Calculated properties

rev-vdW-DF2 gives W(CH3)F5 on W(110) (remark: some starts fell apart, so it may be short-lived) a d_max(W-F) within the adsorbate of 2.18 Å.